Compound & Symmetry & System & Functional & Remark & Result \\
\hline
full-Heusler FeCo$_{2}$Ga & - & ε_[111] = -1.5%, uniaxial & CHGNet 0.3.0 (machine-learned potential) & - & strain energy E$_{s}$ 1.633 meV per atom; uniaxial stress (tension positive) -3.043 GPa \\
hcp Au & P63/mmc & +1% uniaxial strain along [11-20] & r2SCAN+D3(BJ) & doubtful: the k-mesh, or the interpolation on it, may be too coarse & strain energy E$_{s}$ 0.827 meV per atom; uniaxial stress (tension positive) 1.435 GPa \\
Ga$_{3}$AlP$_{2}$Sb$_{2}$ & Cmm2, No. 35 & +4.5% uniaxial deformation along [001], cell otherwise fixed & DFT (PBEsol) & - & strain energy E$_{s}$ 14.83 meV per atom; uniaxial stress (tension positive) 4.391 GPa \\
Cd$_{2}$Sc$_{3}$InO$_{8}$ & R$\bar{3}$m, No. 166 & -3.6% (0001) biaxial strain, out-of-plane dimension fixed & SevenNet-0 (machine-learned potential) & - & strain energy E$_{s}$ 35.58 meV per atom; half-trace of the in-plane stress tensor (compression negative) -12.36 GPa \\
geikielite (magnesium titanate) & - & -4.5% uniaxial deformation along [0001], cell otherwise fixed & r2SCAN meta-GGA & - & strain energy E$_{s}$ 20.23 meV per atom; uniaxial stress (tension positive) -13.88 GPa \\
MgHg$_{4}$STe$_{4}$ & I$\bar{4}$m2, No. 119 & (001)-plane biaxial strain: +1.5% & DFT (PBEsol) & - & strain energy E$_{s}$ 1.686 meV per atom; half-trace of the in-plane stress tensor (compression negative) 0.547 GPa \\
A15 iron & - & (001)-plane biaxial strain: +2.4% & MEAM (force field) & - & strain energy E$_{s}$ 14.07 meV per atom; half-trace of the in-plane stress tensor (compression negative) 7.478 GPa \\
Hg$_{3}$SeTe$_{2}$ & I$\bar{4}$m2, No. 119 & ε_[100] = -2.25%, uniaxial & r2SCAN meta-GGA & - & strain energy E$_{s}$ 2.031 meV per atom; uniaxial stress (tension positive) -0.882 GPa \\
InAl$_{2}$NP$_{2}$ & I$\bar{4}$m2, No. 119 & shear strain of +2.25% between the [100] and [001] directions & r2SCAN meta-GGA & - & strain energy E$_{s}$ 1.655 meV per atom; shear stress 1.325 GPa \\
ordered Sn$_{0.5}$Si$_{0.5}$O$_{2}$ & I$\bar{4}$, No. 82 & ε_[100] = -1.2%, uniaxial & N12 & - & strain energy E$_{s}$ 0.585 meV per atom; uniaxial stress (tension positive) -0.479 GPa \\
CoPd$_{5}$ & P$\bar{6}$2m, No. 189 & (10$\bar{1}$0)-plane biaxial strain: +2.25% & MEAM (force field) & - & strain energy E$_{s}$ 14.88 meV per atom; half-trace of the in-plane stress tensor (compression negative) 7.473 GPa \\
Y$_{2}$In$_{2}$AlN$_{5}$ & R$\bar{3}$m, No. 166 & shear strain of +3% between the [0001] and [11$\bar{2}$0] directions & DFT (PBEsol) & - & strain energy E$_{s}$ 3.093 meV per atom; shear stress 2.664 GPa \\
Na$_{2}$GeMoN$_{4}$ & I$\bar{4}$, No. 82 & +1.6% uniaxial deformation along [001], cell otherwise fixed & r2SCAN meta-GGA & - & strain energy E$_{s}$ 1.147 meV per atom; uniaxial stress (tension positive) 1.624 GPa \\
In$_{3}$AlAs$_{2}$Sb$_{2}$ & Cmm2, No. 35 & ε_[010] = +1%, uniaxial & SevenNet-l3i5 (machine-learned potential) & - & strain energy E$_{s}$ 0.493 meV per atom; uniaxial stress (tension positive) 0.509 GPa \\
SiGe & Pmma & +4.5% biaxial strain in the (010) plane & PET-OMat-S (machine-learned potential) & - & strain energy E$_{s}$ 42.95 meV per atom; half-trace of the in-plane stress tensor (compression negative) 6.460 GPa \\
Ba$_{2}$Nb$_{2}$O$_{7}$ & C2/m, No. 12 & ε_[010] = +1.5%, uniaxial & DFT (PBEsol) & - & strain energy E$_{s}$ 0.301 meV per atom; uniaxial stress (tension positive) 0.330 GPa \\
CoAuBi$_{3}$ & P2$_{1}$/m, No. 11 & (001)-plane biaxial strain: -1% & PET-OMat-S (machine-learned potential) & - & strain energy E$_{s}$ 1.188 meV per atom; half-trace of the in-plane stress tensor (compression negative) -0.756 GPa \\
anatase hafnium oxide & - & +2% uniaxial deformation along [001], cell otherwise fixed & r2SCAN meta-GGA & - & strain energy E$_{s}$ 3.876 meV per atom; uniaxial stress (tension positive) 4.807 GPa \\
WSSe & P$\bar{6}$m2, No. 187 & shear strain of +1.2% between the [1$\bar{1}$00] and [0001] directions & r2SCAN+D3(BJ) & - & strain energy E$_{s}$ 0.148 meV per atom; shear stress 0.204 GPa \\
In$_{4}$AsPBi$_{2}$ & I$\bar{4}$, No. 82 & (001)-plane biaxial strain: +0.75% & HSE06 hybrid DFT & - & strain energy E$_{s}$ 0.504 meV per atom; half-trace of the in-plane stress tensor (compression negative) 0.351 GPa \\
AlBAs$_{2}$ & P$\bar{4}$m2, No. 115 & (001)-plane biaxial strain: +0.75% & r2SCAN+D3(BJ) & - & strain energy E$_{s}$ 1.130 meV per atom; half-trace of the in-plane stress tensor (compression negative) 1.359 GPa \\
hexagonal zinc telluride & P6$_{3}$mc, No. 186 & (10$\bar{1}$0)-plane biaxial strain: -1.2% & vdW-DF3-opt1 & - & strain energy E$_{s}$ 2.977 meV per atom; half-trace of the in-plane stress tensor (compression negative) -1.151 GPa \\
BeCN$_{2}$ & I$\bar{4}$m2, No. 119 & (001)-plane biaxial strain: +1.5% & PET-OMat-S (machine-learned potential) & - & strain energy E$_{s}$ 2.340 meV per atom; half-trace of the in-plane stress tensor (compression negative) 2.531 GPa \\
WMo$_{2}$S$_{4}$Te$_{2}$ & Cm, No. 8 & +2% uniaxial deformation along [010], cell otherwise fixed & r2SCAN+D3(BJ) & - & strain energy E$_{s}$ 4.770 meV per atom; uniaxial stress (tension positive) 3.634 GPa \\
rock-salt BaO & Fm-3m & +2.4% biaxial strain in the (001) plane & DFT-LDA & - & strain energy E$_{s}$ 10.94 meV per atom; half-trace of the in-plane stress tensor (compression negative) 3.525 GPa \\
SrAlO3 & Pm-3m & +4.5% shear strain between [110] and [001] & CHGNet 0.3.0 (machine-learned potential) & - & strain energy E$_{s}$ 3.476 meV per atom; shear stress 2.210 GPa \\
ordered AlP$_{0.6}$As$_{0.4}$ & R3m, No. 160 & (0001)-plane biaxial strain: +2.4% & r2SCAN-L & - & strain energy E$_{s}$ 13.61 meV per atom; half-trace of the in-plane stress tensor (compression negative) 4.164 GPa \\
B2 CoGa & Pm$\bar{3}$m, No. 221 & ε_[001] = +1%, uniaxial & SG4 & - & strain energy E$_{s}$ 0.331 meV per atom; uniaxial stress (tension positive) 0.792 GPa \\
Sc2S3 & R-3c & +0.8% biaxial strain in the (11-20) plane & DFT (PBEsol) & - & strain energy E$_{s}$ 0.998 meV per atom; half-trace of the in-plane stress tensor (compression negative) 0.972 GPa \\
inverse perovskite Sr$_{3}$PbO & - & +2% (110) biaxial strain, out-of-plane dimension fixed & r2SCAN+rVV10 & - & strain energy E$_{s}$ 7.939 meV per atom; half-trace of the in-plane stress tensor (compression negative) 2.250 GPa \\
ω-titanium & - & +2.4% uniaxial deformation along [1$\bar{1}$00], cell otherwise fixed & spline MEAM (force field) & - & strain energy E$_{s}$ 5.040 meV per atom; uniaxial stress (tension positive) 3.745 GPa \\
monoclinic tungsten trioxide & P2$_{1}$/c, No. 14 & ε_[100] = -1%, uniaxial & r2SCAN meta-GGA & doubtful: the cell's symmetry or starting geometry may have kept it from a lower structure & strain energy E$_{s}$ -0.313 meV per atom \\